Computed values

Compound & Symmetry & Case & Method & Remark & Result \\
\hline
α-cristobalite SiO2(101) with 4.9 single silanols per nm² & - & gain peak (mostly the bend of OH bonded to Si) in the infrared difference spectrum (after less before, reacting groups only, field normal to the surface, 20 cm-1 line width) of the step O-H* + Hf(NEt2)4 → O-Hf(NEt2)3* + HNEt2, 1.6 nm² cell & r²SCAN+rVV10 & not checked against measurements; the product may have lower forms & increase in I$_{IR}$ per cell, reported as one line of the same peak amplitude 17 km/mol \\
monoclinic HfO2 & P21/c & Ba on Hf's site next to Ti on Hf's site, charge -2, atom: O with 1 Ti at 1.76 Å, 1 Hf at 2.11 Å and 1 Ba at 2.43 Å, 1.8 Å from the defect & r²SCAN ΔSCF & such values missed their lab check & oxygen 1s core-electron binding energy minus its value at the same site in the defect-free lattice -0.52 eV; O 1s core-level binding energy shift relative to the average over O sites in the perfect crystal -0.77 eV; O 1s initial-state CLS vs. the equivalent site in defect-free bulk -0.21 eV; ΔE$_{B}$(O 1s) due to final-state effects (vs. the same site in the pristine host) -0.31 eV \\